Relaxed structures from a DFT study of interstitial H in amorphous In2O3

They can include metastable forms and reference structures, such as a clean host or a free molecule. Learned potentials proposed many of the starting structures, and made any amorphous part.

A periodic cell (HIn72O108, charge +1), relaxed in HSE06:
181
Lattice="13.5484 0 0 0 13.5484 0 0 0 13.5484" pbc="T T T"
O 5.59 4.731 0.051
In 9.701 6.192 0.116
In 7.047 12.268 0.067
In 10.45 2.691 0.218
In 0.487 2.785 0.184
In 3.859 11.521 0.452
O 10.963 10.691 0.586
O 3.559 6.324 0.716
In 12.92 6.626 0.735
O 0.663 11.422 0.89
O 2.879 9.716 0.989
O 1.077 0.984 1.115
O 12.922 8.702 1.079
In 12.273 12.155 1.173
O 9.989 8 1.336
In 4.295 8.217 1.31
In 6.786 5.96 1.365
O 4.642 2.3 1.523
In 9.158 10.067 1.538
O 5.657 11.676 1.464
O 7.466 2.773 1.562
In 3.92 4.388 1.582
O 11.366 5.511 1.676
In 3.028 0.913 1.814
O 11.516 0.342 1.871
H 11.763 4.639 1.879
O 8.694 5.418 1.944
O 8.225 12.739 1.888
O 13.139 3.347 2.002
O 6.214 7.834 2.007
O 0.856 6.089 2.052
O 10.36 2.523 2.244
O 2.994 12.366 2.315
In 9.555 0.492 2.669
In 1.378 11.099 2.844
O 5.603 4.947 2.857
In 6.195 1.995 3.015
In 12.129 9.375 2.959
In 12.413 1.795 3.133
In 8.842 3.633 3.095
O 2.485 3.948 3.073
In 10.057 6.586 3.207
O 7.796 10.132 3.155
O 12.829 11.487 3.224
In 6.754 11.98 3.231
In 1.546 7.473 3.343
O 3.442 8.086 3.277
O 10.336 10.214 3.377
In 0.509 4.524 3.505
O 0.577 9.226 3.718
O 5.689 0.169 3.901
O 3.03 0.985 3.944
O 11.799 7.466 3.895
In 6.927 8.449 3.924
O 8.229 1.789 3.995
O 5.294 10.826 4.334
In 3.82 12.537 4.285
O 9.993 4.756 4.417
O 8.486 7.198 4.421
O 10.297 13.402 4.529
O 2.56 10.833 4.61
O 13.155 0.634 4.658
In 3.213 2.933 4.688
O 5.339 2.867 4.742
O 12.728 3.375 4.697
In 5.519 5.383 4.881
O 0.879 6.211 4.921
O 5.509 7.485 5.04
In 4.07 9.134 4.993
In 9.189 10.662 5.038
In 12.066 12.403 5.105
O 7.773 12.299 5.247
In 8.867 0.598 5.843
O 3.746 4.837 5.808
In 12.423 7.072 5.806
In 1.005 9.87 5.77
In 5.508 1.168 5.969
In 11.17 3.993 6.042
O 0.232 11.706 6.037
O 7.724 9.581 6.078
O 1.842 2.893 6.204
In 0.192 1.679 6.307
O 2.436 8.387 6.263
O 10.8 11.015 6.337
In 6.126 11.171 6.271
O 4.601 12.819 6.316
In 2.482 6.323 6.41
In 8.529 6.71 6.42
O 6.883 5.133 6.454
O 9.897 2.381 6.685
O 13.057 8.783 6.651
O 7.265 1.523 6.938
O 4.755 9.721 6.877
O 10.435 7.606 6.966
O 12.307 5.501 7.114
In 8.09 3.502 7.202
O 9.579 5.022 7.27
O 4.195 1.659 7.542
O 12.026 13.456 7.458
O 12.564 2.839 7.586
O 1.323 0.553 7.873
In 3.075 3.393 7.854
In 11.42 9.233 7.914
In 3.333 13.308 7.933
O 9.274 13.492 7.929
O 1.767 5.172 7.97
In 0.285 12.215 8.009
O 7.473 7.419 8.08
O 3.996 6.923 8.21
O 2.321 11.314 8.178
O 6.774 11.381 8.214
In 3.401 9.049 8.258
In 7.727 9.476 8.266
In 10.648 12.004 8.318
In 10.971 1.599 8.437
In 5.958 5.959 8.53
In 13.425 4.475 8.667
In 10.727 6.201 8.693
O 9.615 10.201 8.872
O 12.438 10.86 8.863
In 7.48 13.137 8.883
O 4.624 4.256 9.008
O 7.41 4.077 9.071
O 11.93 7.785 9.373
O 1.792 8.187 9.507
O 1.835 3.008 9.611
In 2.536 6.238 9.633
O 11.554 4.479 9.767
In 0.849 1.139 9.911
O 6.357 0.905 9.987
O 12.354 1.249 9.982
In 5.913 2.931 9.966
O 4.053 9.92 10.034
O 3.545 13.273 10.038
O 9.573 2.075 10.053
O 0.715 12.524 10.179
O 9.329 6.059 10.278
In 2.626 11.399 10.301
O 0.441 5.71 10.376
O 6.226 6.559 10.543
O 7.335 9.395 10.466
In 8.994 4.05 10.607
In 0.028 7.834 10.595
O 10.749 12.252 10.672
O 8.029 12.549 10.845
In 12.63 11.438 10.941
In 8.113 7.501 11.12
In 9.061 10.764 11.182
In 8.187 1.031 11.428
O 3.276 5.412 11.401
In 5.521 9.731 11.416
In 2.801 3.144 11.509
In 4.854 0.155 11.609
In 11.438 0.661 11.688
O 4.687 2.368 11.659
O 7.411 3.046 11.667
In 12.107 4.803 11.704
O 9.754 8.875 11.685
O 12.988 9.607 11.812
O 1.378 1.556 11.911
In 5.122 6.25 12.214
O 2.132 11.24 12.293
O 5.277 11.621 12.273
O 10.08 4.36 12.576
O 1.002 7.613 12.62
O 12.766 12.853 12.643
O 12.201 2.545 12.669
O 11.552 6.78 12.666
O 9.738 0.993 12.839
O 4.988 8.259 12.773
O 6.567 0.619 12.88
In 1.955 5.821 13.038
O 7.78 6.592 13.02
In 1.322 13.186 12.989
O 0.046 4.892 13.132
In 11.287 8.925 13.058
O 8.252 10.69 13.248
In 1.086 9.623 13.336
O 3.453 13.519 13.346
In 6.191 2.695 13.405
O 2.453 3.743 13.52

A periodic cell (HIn72O108, charge +1), relaxed in r2SCAN:
181
Lattice="13.5484 0 0 0 13.5484 0 0 0 13.5484" pbc="T T T"
O 5.629 4.665 0.094
In 0.579 2.665 0.198
In 3.864 11.473 0.442
O 10.963 10.782 0.512
O 3.581 6.272 0.745
In 12.878 6.667 0.701
In 11.242 3.553 0.761
O 0.657 11.442 0.855
O 1.14 0.879 1.106
O 12.92 8.744 1.057
O 2.818 9.7 1.103
In 12.284 12.244 1.159
O 9.963 8.072 1.252
O 11.221 5.567 1.439
In 6.766 5.991 1.355
In 4.243 8.194 1.359
In 9.347 0.837 1.464
In 9.17 10.186 1.487
O 5.665 11.625 1.481
O 4.687 2.295 1.558
O 7.596 2.344 1.624
In 3.904 4.33 1.608
O 11.429 0.432 1.694
O 8.299 12.642 1.731
In 3.085 0.872 1.803
O 13.007 3.118 1.972
O 0.793 6.021 2.023
O 6.17 7.838 2.069
O 8.574 5.438 2.15
O 10.259 2.602 2.321
O 3.049 12.328 2.307
In 1.415 11.089 2.811
O 5.658 4.801 2.887
In 12.173 9.455 2.931
O 2.38 3.885 3.049
In 10.196 6.622 3.012
O 7.838 10.188 3.127
In 6.165 2.168 3.158
O 12.854 11.541 3.204
In 6.837 12.073 3.185
In 8.864 3.718 3.323
In 1.47 7.404 3.339
O 3.409 7.94 3.335
O 10.357 10.224 3.335
In 12.017 1.62 3.365
In 0.345 4.412 3.416
O 0.608 9.231 3.691
O 11.86 7.513 3.806
O 5.756 0.213 3.926
O 3.059 0.935 3.939
H 8.011 6.385 3.916
In 6.791 8.65 3.958
O 8.396 7.178 4.329
O 5.385 10.734 4.29
In 3.859 12.51 4.271
O 10.552 0.3 4.497
O 10.104 4.987 4.479
O 13.344 0.589 4.612
O 7.907 2.414 4.592
O 2.611 10.791 4.609
In 3.043 2.873 4.714
O 12.604 3.319 4.685
O 5.151 2.897 4.861
In 5.408 5.33 4.91
O 0.764 6.147 4.905
In 4.026 9.084 5.016
In 9.218 10.659 4.997
O 5.523 7.447 5.059
In 12.087 12.473 5.125
O 7.882 12.347 5.177
In 8.946 0.671 5.745
In 0.985 9.852 5.75
O 3.63 4.831 5.846
In 12.344 7.029 5.758
In 5.513 1.17 6.002
O 7.728 9.523 5.978
O 0.264 11.697 6.031
In 11.173 3.998 6.104
In 6.139 11.183 6.226
O 1.74 2.872 6.281
O 2.399 8.371 6.29
O 10.809 11.082 6.285
O 4.614 12.785 6.297
In 0.147 1.543 6.379
O 6.854 5.145 6.445
In 2.335 6.303 6.407
In 8.513 6.679 6.453
O 13.013 8.754 6.596
O 9.896 2.4 6.752
O 10.403 7.597 6.864
O 4.801 9.689 6.875
O 7.259 1.32 7.075
In 8.04 3.438 7.11
O 12.309 5.505 7.16
O 9.54 5.008 7.283
O 12.127 13.466 7.418
O 4.181 1.634 7.571
O 12.55 2.8 7.612
O 1.358 0.485 7.916
In 3.071 3.394 7.855
In 11.407 9.207 7.889
In 3.359 13.26 7.944
O 9.383 13.538 7.913
O 1.748 5.18 8.027
In 0.318 12.142 8.026
O 7.466 7.409 8.111
O 6.849 11.429 8.126
O 3.978 6.934 8.239
In 3.381 9.051 8.247
In 7.68 9.481 8.222
O 2.352 11.226 8.174
In 10.656 11.989 8.322
In 10.98 1.556 8.486
In 5.918 5.952 8.521
In 13.436 4.406 8.681
In 10.715 6.154 8.693
O 9.606 10.142 8.775
In 7.489 13.259 8.755
O 12.428 10.839 8.862
O 4.623 4.25 9.027
O 7.481 3.995 9.055
O 11.893 7.758 9.343
O 1.731 8.203 9.533
O 1.785 3.005 9.605
O 11.51 4.394 9.737
In 2.519 6.274 9.674
In 0.86 1.087 9.934
O 6.331 0.908 9.997
O 12.357 1.127 10.037
In 5.95 2.948 10.008
O 4.076 9.863 10.033
O 3.525 13.229 10.046
O 9.693 1.976 10.231
O 0.758 12.457 10.221
O 9.333 6.019 10.308
In 2.638 11.326 10.32
O 0.376 5.689 10.415
O 7.309 9.377 10.402
O 6.186 6.532 10.55
In 13.502 7.842 10.637
O 10.654 12.194 10.619
In 9.076 3.982 10.68
O 7.942 12.507 10.743
In 8.08 7.482 11.044
In 12.565 11.53 10.963
In 9.036 10.749 11.104
In 8.174 0.947 11.436
O 3.244 5.392 11.432
In 5.529 9.664 11.434
In 2.817 3.15 11.486
In 4.857 0.147 11.582
In 12.184 4.863 11.625
O 9.735 8.834 11.624
O 4.699 2.372 11.688
O 7.437 3.016 11.704
In 11.374 0.897 11.83
O 13.001 9.662 11.794
O 1.426 1.535 11.917
In 5.109 6.198 12.251
O 2.22 11.176 12.337
O 5.259 11.565 12.258
O 11.666 6.909 12.5
O 10.208 4.437 12.588
O 1.019 7.599 12.638
O 12.748 12.944 12.618
O 12.254 2.628 12.709
O 4.948 8.221 12.816
O 6.55 0.558 12.882
O 9.625 0.887 12.941
O 7.744 6.595 13.013
In 11.279 9.011 13.002
In 1.348 13.131 12.961
In 1.924 5.786 13.105
O 0.011 4.861 13.202
O 8.205 10.582 13.154
In 1.073 9.612 13.343
O 3.496 13.496 13.333
In 6.244 2.615 13.457
O 2.47 3.707 13.542
In 9.738 6.325 13.482
In 6.995 12.161 13.537

A periodic cell (HIn72O108, charge +1), relaxed in HSE06:
181
Lattice="13.5484 0 0 0 13.5484 0 0 0 13.5484" pbc="T T T"
In 6.991 12.178 0.021
O 5.629 4.667 0.086
In 0.594 2.671 0.222
In 3.87 11.472 0.456
O 10.977 10.744 0.563
O 3.531 6.249 0.732
In 12.881 6.67 0.723
In 11.266 3.575 0.772
O 0.65 11.43 0.901
O 2.893 9.673 0.967
O 1.174 0.887 1.094
O 12.921 8.737 1.068
In 12.268 12.238 1.164
In 4.239 8.149 1.328
O 9.954 8.055 1.275
In 9.336 0.867 1.432
O 11.206 5.575 1.449
In 6.771 5.968 1.362
O 4.675 2.299 1.549
In 9.167 10.137 1.492
O 5.649 11.703 1.499
O 7.568 2.331 1.576
In 3.888 4.33 1.6
O 11.414 0.425 1.698
O 8.276 12.704 1.741
In 3.106 0.848 1.803
O 13.012 3.118 1.986
O 0.737 6.035 2.087
O 6.155 7.812 2.053
O 10.253 2.614 2.294
O 8.537 5.442 2.253
O 3.022 12.31 2.321
O 5.607 4.829 2.875
In 12.153 9.461 2.931
In 1.344 11.175 2.888
O 2.369 3.875 3.043
In 10.196 6.627 3.027
In 6.18 2.143 3.134
O 7.804 10.187 3.094
O 12.801 11.562 3.221
In 6.846 12.086 3.194
O 3.357 8.005 3.297
O 10.321 10.168 3.348
In 12.009 1.613 3.37
In 8.907 3.719 3.365
In 0.348 4.408 3.433
In 1.438 7.432 3.358
O 0.58 9.261 3.703
O 11.837 7.528 3.835
O 5.755 0.213 3.93
O 3.069 0.927 3.925
H 8.047 6.388 3.915
In 6.797 8.638 3.937
O 5.367 10.757 4.296
In 3.872 12.503 4.271
O 8.396 7.179 4.358
O 10.57 0.338 4.527
O 7.927 2.361 4.517
O 10.134 4.99 4.502
O 13.333 0.601 4.639
O 2.583 10.814 4.625
In 3.071 2.87 4.689
O 12.602 3.319 4.688
O 5.165 2.878 4.834
In 5.419 5.351 4.895
O 0.759 6.163 4.917
O 5.495 7.469 5.003
In 4.006 9.098 4.992
In 9.208 10.669 4.999
O 7.89 12.355 5.162
In 12.073 12.498 5.162
In 8.94 0.682 5.735
O 3.643 4.852 5.807
In 12.331 7.034 5.771
In 0.975 9.838 5.769
In 5.516 1.168 5.992
O 7.715 9.548 5.966
O 0.238 11.674 6.038
In 11.183 3.991 6.121
In 6.126 11.167 6.227
O 1.774 2.872 6.256
O 2.398 8.354 6.285
O 10.786 11.125 6.266
O 4.619 12.789 6.3
In 0.167 1.576 6.377
O 6.886 5.124 6.401
In 2.329 6.286 6.384
In 8.529 6.652 6.462
O 13.003 8.746 6.612
O 9.892 2.409 6.758
O 10.408 7.58 6.912
O 4.761 9.7 6.852
O 7.263 1.344 7.051
In 8.05 3.442 7.154
O 12.313 5.5 7.154
O 9.551 5.001 7.309
O 4.17 1.624 7.546
O 12.117 13.459 7.462
O 12.565 2.796 7.632
O 1.35 0.501 7.915
In 3.069 3.372 7.856
In 11.428 9.179 7.937
In 3.351 13.262 7.938
O 9.38 13.526 7.91
O 1.761 5.172 8.014
In 0.314 12.154 8.017
O 7.442 7.41 8.068
O 6.872 11.411 8.107
In 3.404 9.03 8.25
In 7.705 9.468 8.215
O 2.344 11.254 8.181
O 4.018 6.93 8.272
In 10.649 11.97 8.317
In 10.967 1.547 8.491
In 5.94 5.932 8.545
In 13.444 4.428 8.682
In 10.724 6.151 8.708
O 9.623 10.112 8.75
In 7.496 13.241 8.744
O 12.436 10.834 8.847
O 4.627 4.223 9.006
O 7.439 4.032 9.057
O 11.921 7.736 9.377
O 1.755 8.18 9.51
O 1.787 2.991 9.605
O 11.565 4.437 9.749
In 2.54 6.259 9.652
In 0.81 1.099 9.922
O 6.351 0.905 9.972
In 5.944 2.928 9.996
O 4.052 9.864 10.04
O 3.576 13.196 10.031
O 12.315 1.149 10.073
O 9.635 2.034 10.169
O 0.736 12.48 10.19
O 9.329 6.02 10.309
In 2.629 11.343 10.31
O 0.419 5.699 10.427
O 7.308 9.359 10.413
O 6.231 6.492 10.563
In 0.005 7.852 10.632
O 10.66 12.121 10.613
In 9.044 4.002 10.702
O 7.973 12.516 10.717
In 12.578 11.523 10.945
In 8.086 7.479 11.081
In 9.026 10.751 11.129
In 8.19 0.953 11.405
O 3.258 5.379 11.407
In 5.511 9.649 11.425
In 2.81 3.112 11.479
In 4.872 0.121 11.576
In 12.192 4.914 11.631
O 4.692 2.349 11.668
O 7.422 3.011 11.693
O 9.721 8.843 11.667
O 13.008 9.666 11.792
In 11.426 0.904 11.896
O 1.414 1.512 11.898
In 5.115 6.164 12.227
O 2.153 11.213 12.308
O 5.269 11.535 12.277
O 11.666 6.922 12.531
O 10.239 4.449 12.587
O 1.024 7.617 12.631
O 12.753 12.921 12.628
O 6.561 0.548 12.842
O 12.282 2.626 12.756
O 4.992 8.169 12.787
O 9.64 0.901 12.908
In 1.918 5.79 13.037
O 7.787 6.566 13.038
In 11.303 9.021 12.995
In 1.352 13.135 12.967
O 0.004 4.891 13.21
O 8.228 10.632 13.182
O 3.506 13.475 13.335
In 6.232 2.604 13.441
In 1.079 9.628 13.355
O 2.45 3.711 13.504
In 9.767 6.337 13.488

A periodic cell (HIn72O108, charge -1), relaxed in r2SCAN:
181
Lattice="13.5484 0 0 0 13.5484 0 0 0 13.5484" pbc="T T T"
In 9.671 6.296 -0.001
O 5.592 4.67 0.115
In 0.555 2.707 0.201
O 10.899 10.797 0.398
In 3.835 11.466 0.392
In 11.205 3.569 0.799
O 3.543 6.313 0.799
In 12.842 6.67 0.751
O 0.628 11.453 0.83
O 1.112 0.905 1.068
O 12.887 8.755 1.053
O 2.758 9.704 1.116
O 9.942 8.059 1.202
In 12.242 12.168 1.177
In 6.792 5.919 1.402
In 4.269 8.251 1.352
In 9.142 10.127 1.427
O 5.667 11.324 1.356
In 9.32 0.754 1.466
O 4.664 2.318 1.546
O 11.234 5.564 1.507
O 7.555 2.289 1.642
In 3.902 4.363 1.624
O 8.259 12.547 1.641
In 3.064 0.882 1.74
O 11.386 0.33 1.77
O 8.65 5.238 1.908
O 12.986 3.125 2.003
O 6.176 7.768 2.018
O 0.778 6.05 2.054
O 3.036 12.34 2.241
O 10.234 2.521 2.297
In 1.439 11.039 2.758
O 5.643 4.815 2.929
In 12.171 9.367 2.975
O 2.368 3.97 3.06
In 10.079 6.47 3.115
O 7.825 10.024 3.078
In 6.802 11.89 3.088
In 6.111 1.968 3.171
O 10.378 10.248 3.25
O 12.871 11.475 3.214
In 8.75 3.584 3.266
In 1.588 7.387 3.348
O 3.48 8.048 3.338
In 11.988 1.613 3.378
In 0.321 4.44 3.435
O 5.679 0.024 3.642
O 0.624 9.175 3.682
O 2.994 1.007 3.842
O 11.786 7.439 3.837
In 6.948 8.387 3.907
In 3.828 12.604 4.226
O 8.424 6.983 4.277
O 10.113 4.711 4.388
O 5.366 10.896 4.368
O 7.852 2.179 4.514
O 10.565 0.343 4.597
O 13.339 0.575 4.603
O 2.604 10.842 4.562
In 3.04 2.91 4.683
O 12.669 3.288 4.746
O 5.133 2.824 4.853
In 5.471 5.4 4.93
O 0.84 6.178 4.932
In 4.148 9.223 5.008
In 9.249 10.482 4.957
O 7.972 12.145 4.997
O 5.507 7.511 5.088
In 12.082 12.455 5.115
In 8.852 0.582 5.734
In 1.029 9.882 5.712
O 3.674 4.846 5.841
In 12.413 7.04 5.775
O 7.953 9.198 6.002
O 0.257 11.701 6.045
In 11.136 3.968 6.104
In 6.138 11.584 6.238
O 4.429 13.019 6.246
In 5.509 1.419 6.315
In 0.121 1.594 6.343
O 1.8 2.833 6.302
O 2.492 8.451 6.262
O 10.819 11.049 6.266
In 2.45 6.385 6.425
In 8.509 6.945 6.374
O 6.811 5.362 6.539
O 13.087 8.772 6.598
O 7.027 0.196 6.824
O 9.751 2.44 6.82
O 10.5 7.632 6.875
O 4.867 9.884 6.869
O 12.318 5.482 7.134
O 9.557 5.164 7.205
H 6.654 2.651 7.276
In 8.065 3.728 7.256
O 12.105 13.464 7.435
O 12.512 2.804 7.614
O 1.305 0.53 7.928
O 4.178 1.718 7.892
In 3.052 3.478 7.886
In 11.445 9.243 7.871
O 9.383 0.04 8.009
O 1.763 5.255 8.018
In 0.299 12.171 8.032
In 3.292 13.315 7.965
O 3.999 7.001 8.192
In 3.446 9.14 8.197
In 7.683 9.477 8.186
O 2.333 11.265 8.187
O 6.826 11.33 8.157
O 7.605 7.414 8.261
In 10.657 12.008 8.301
In 10.925 1.578 8.5
In 5.95 6.034 8.541
In 13.448 4.44 8.682
In 10.719 6.2 8.678
O 9.614 10.18 8.766
In 7.495 13.134 8.832
O 12.436 10.858 8.878
O 4.598 4.353 9.069
O 7.465 4.211 9.238
O 11.934 7.784 9.329
O 1.771 8.248 9.514
O 1.71 3.077 9.604
O 11.553 4.442 9.73
In 2.573 6.331 9.679
In 0.805 1.135 9.933
O 6.397 0.959 9.978
O 12.31 1.158 10.049
In 5.924 2.988 9.979
O 4.076 9.88 10.027
O 3.52 13.225 10.049
O 0.745 12.495 10.248
O 9.667 2.042 10.277
In 2.631 11.333 10.326
O 0.409 5.733 10.423
O 9.418 6.042 10.361
O 7.33 9.417 10.402
O 6.111 6.712 10.549
In 13.546 7.879 10.607
O 10.635 12.216 10.613
In 9.041 4.032 10.786
O 7.906 12.498 10.844
In 8.101 7.502 10.983
In 12.541 11.548 10.975
In 9.052 10.737 11.088
In 5.547 9.658 11.412
In 8.147 0.983 11.45
In 2.793 3.2 11.478
O 3.265 5.44 11.454
In 4.844 0.177 11.561
O 4.669 2.39 11.647
In 12.17 4.942 11.627
O 9.77 8.827 11.552
In 11.348 0.916 11.85
O 7.398 3.028 11.759
O 12.991 9.673 11.783
O 1.407 1.576 11.9
O 5.217 11.588 12.179
In 5.167 6.245 12.29
O 2.201 11.178 12.336
O 11.645 6.891 12.541
O 10.207 4.448 12.618
O 1.018 7.624 12.619
O 12.714 12.957 12.627
O 12.224 2.627 12.756
O 4.894 8.269 12.818
O 6.508 0.547 12.893
In 1.307 13.149 12.937
O 9.6 0.883 12.952
O 7.685 6.567 12.952
In 11.256 8.979 12.983
In 1.923 5.824 13.111
O 8.159 10.498 13.098
O 0.005 4.883 13.209
In 1.041 9.615 13.337
O 3.47 13.507 13.293
In 6.963 12.099 13.448
In 6.209 2.608 13.485
O 2.459 3.734 13.542

A periodic cell (HIn72O108, charge -1), relaxed in HSE06:
181
Lattice="13.5484 0 0 0 13.5484 0 0 0 13.5484" pbc="T T T"
In 9.681 6.286 0.04
O 5.577 4.677 0.097
In 0.562 2.694 0.214
In 3.842 11.459 0.405
O 10.942 10.759 0.471
In 11.237 3.575 0.795
O 3.478 6.285 0.786
In 12.827 6.657 0.785
O 0.635 11.43 0.858
O 2.803 9.688 1.04
O 1.15 0.903 1.054
O 12.905 8.73 1.067
O 9.95 8.057 1.212
In 12.258 12.168 1.189
In 4.238 8.197 1.327
In 9.336 0.76 1.437
In 6.778 5.902 1.384
In 9.162 10.106 1.444
O 5.667 11.371 1.368
O 4.654 2.324 1.534
O 11.217 5.554 1.527
O 7.534 2.311 1.623
In 3.879 4.362 1.616
In 3.085 0.858 1.746
O 8.235 12.61 1.665
O 11.386 0.313 1.792
O 8.626 5.251 1.939
O 12.996 3.115 2.013
O 6.15 7.745 1.987
O 0.726 6.049 2.113
O 10.237 2.518 2.26
O 3.024 12.323 2.252
In 1.405 11.073 2.797
O 5.598 4.852 2.92
In 12.157 9.364 2.968
O 7.808 10.031 3.047
O 2.358 3.944 3.054
In 10.075 6.454 3.147
In 6.804 11.897 3.099
In 6.117 1.946 3.156
In 8.759 3.566 3.24
O 12.851 11.482 3.228
O 3.433 8.069 3.315
O 10.359 10.202 3.286
In 11.979 1.609 3.389
In 0.326 4.424 3.448
In 1.554 7.396 3.371
O 5.664 0.018 3.621
O 0.603 9.188 3.692
O 2.994 0.994 3.838
In 6.957 8.383 3.846
O 11.767 7.442 3.861
In 3.833 12.598 4.23
O 8.44 7.025 4.294
O 10.09 4.691 4.385
O 5.353 10.898 4.368
O 7.87 2.153 4.462
O 10.573 0.358 4.627
O 13.32 0.594 4.639
O 2.585 10.849 4.568
In 3.06 2.9 4.668
O 12.65 3.3 4.742
O 5.135 2.782 4.836
In 5.465 5.449 4.915
O 0.832 6.188 4.952
O 5.511 7.552 5.023
In 4.131 9.226 4.988
In 9.25 10.495 4.985
O 7.956 12.135 5.001
In 12.083 12.469 5.146
In 8.85 0.595 5.727
In 1.021 9.87 5.721
O 3.676 4.875 5.786
In 12.401 7.054 5.787
O 7.973 9.222 6.031
In 11.121 3.974 6.1
O 0.246 11.682 6.057
In 6.126 11.55 6.237
In 5.512 1.407 6.311
O 1.828 2.83 6.288
O 2.486 8.435 6.257
O 10.812 11.086 6.273
O 4.443 13.006 6.252
In 0.136 1.618 6.357
In 2.44 6.37 6.417
In 8.499 6.983 6.382
O 6.796 5.387 6.526
O 13.078 8.773 6.61
O 7.049 0.221 6.819
O 9.752 2.465 6.835
O 10.497 7.645 6.914
O 4.824 9.887 6.852
O 12.301 5.481 7.117
H 6.665 2.678 7.226
O 9.544 5.191 7.192
In 8.063 3.759 7.26
O 12.115 13.465 7.476
O 12.525 2.808 7.629
O 1.311 0.539 7.934
O 4.171 1.702 7.863
In 3.045 3.449 7.902
In 11.461 9.238 7.907
O 9.399 0.037 8.015
O 1.766 5.235 8.01
In 0.305 12.177 8.03
In 3.293 13.31 7.963
O 6.844 11.326 8.136
O 4.004 6.992 8.205
O 7.573 7.436 8.241
In 3.451 9.126 8.195
In 7.72 9.487 8.21
O 2.332 11.285 8.199
In 10.669 12.01 8.315
In 10.916 1.583 8.506
In 5.953 6.03 8.542
In 13.436 4.468 8.672
In 10.705 6.211 8.675
O 9.636 10.183 8.779
In 7.505 13.136 8.808
O 12.45 10.858 8.877
O 4.615 4.322 9.039
O 7.462 4.203 9.235
O 11.946 7.772 9.349
O 1.776 8.233 9.481
O 1.72 3.062 9.614
O 11.579 4.494 9.733
In 2.565 6.322 9.659
In 0.77 1.143 9.926
O 6.417 0.962 9.963
In 5.934 2.977 9.972
O 4.052 9.866 10.033
O 3.58 13.191 10.036
O 12.285 1.185 10.073
O 0.739 12.51 10.227
O 9.641 2.08 10.252
O 9.402 6.044 10.347
In 2.636 11.346 10.322
O 0.425 5.752 10.418
O 7.326 9.403 10.434
O 6.151 6.662 10.553
In 0.028 7.903 10.592
O 10.664 12.185 10.632
In 9.025 4.044 10.797
O 7.943 12.512 10.8
In 8.11 7.502 11.025
In 12.567 11.539 10.971
In 9.055 10.751 11.109
In 8.161 0.987 11.425
O 3.26 5.43 11.423
In 5.525 9.645 11.405
In 2.792 3.161 11.475
In 4.862 0.159 11.561
O 4.669 2.374 11.63
In 12.158 5.024 11.617
O 9.763 8.847 11.584
O 7.396 3.024 11.761
O 12.994 9.672 11.789
In 11.382 0.894 11.884
O 1.411 1.544 11.882
O 5.233 11.562 12.196
In 5.147 6.217 12.251
O 2.168 11.199 12.318
O 10.237 4.458 12.615
O 11.632 6.903 12.583
O 1.038 7.641 12.585
O 12.735 12.934 12.638
O 12.241 2.579 12.81
O 4.911 8.223 12.795
O 6.521 0.543 12.867
O 9.611 0.868 12.927
In 1.325 13.146 12.939
In 1.898 5.82 13.047
O 7.725 6.554 12.966
In 11.265 8.98 12.991
O 8.216 10.571 13.129
O 13.525 4.904 13.204
In 1.048 9.615 13.342
O 3.49 13.486 13.299
In 6.204 2.605 13.474
O 2.426 3.736 13.504
In 6.964 12.114 13.482
